With DFT-r2SCAN, we obtain for an O atom (bonded to 1 In, 1 Ga and 1 Zn; 3.17 Å from the defect) at an O vacancy holding one H (charge +1; as H on metal; the missing O was bonded to 1 In, 1 Ga and 1 Zn; nearest metals Zn at 1.8 Å, In at 2.0 Å, Ga at 2.8 Å, Zn at 3.0 Å and Zn at 3.3 Å) in a-InGaZnO4 (low density, 5.24 g/cc) (remark: not checked against measurements; a learned potential made the glass; the structure isn't a minimum in HSE06; without the cell's charged background, about 0.2 eV higher per unit of positive charge; with the core hole its sign may differ) an initial-state ΔBE(O 1s) vs. the O mean in the defect-free film of -0.28 eV and an initial-state O 1s core-level binding energy shift relative to the same atom in the defect-free structure of 0.14 eV.